Simulation summary

Within r2SCAN, Si_C-F_C in 4H-SiC (4H structure, charge state +3, at the carbon site coordinated by 4 silicon atoms at 1.89 Å) (remark: such values missed their lab check) is found to have a C 1s BE(defective) − BE(pristine), initial state only, single atom, higher-valued of 2 kinds of site at 4.0 Å from the defect centre of 1.47 eV and a C 1s E_B(defective) − E_B(pristine) in the initial-state picture for an atom 4.5 Å from the defect centre of 1.22 eV.